DFT results

amorphous In-Ga-Zn-O (In:Ga:Zn = 2:1:1), O atom (neighbours Zn at 1.90 Å (which has 3 O), In at 2.10 Å (4 O), Ga at 2.16 Å (4 O), In at 2.37 Å (6 O); 2.61 Å from the defect) at an O vacancy (charge +1; the missing O was bonded to 1 In, 1 Ga and 1 Zn; nearest metals Ga at 1.8 Å, In at 2.3 Å, Zn at 2.6 Å, Ga at 3.4 Å and Zn at 3.5 Å) by DFT (r2SCAN) (remark: a learned potential made the glass; it may ionize in a larger cell; this form is never the stable one in HSE06) → local s spin magnetization inside the PAW sphere 0.013 electrons, p-projected spin density integrated over the atomic PAW sphere 0.079 electrons
decomposition of surface-bound CH2CHCCH to surface-bound CHCHCCH and hydrogen adatom on Ru(10-11) by optB88-vdW//rev-vdW-DF2 (remark: not checked against measurements) → reaction energy for separately adsorbed reactants and products -0.35 eV
gas-phase reaction RhCp(CO)(thf) → RhCp(CO) + THF, thf: tetrahydrofuran by a collision-limit estimate on CCSD(T)//PBE0-D3(BJ) (remark: not checked against measurements; a ground state's spin is unsure) → upper bound on log10(k∞/s⁻¹) at 200 °C 7.2, upper bound on log10(k∞/s⁻¹) at 300 °C 9.3, upper bound on log10(k∞/s⁻¹) at 400 °C 10.7
wurtzite BeO [P63mc], Cl on O's site, charge +1 by DFT (r2SCAN) → off-centre shift of chlorine relative to the lattice site 0.04 angstrom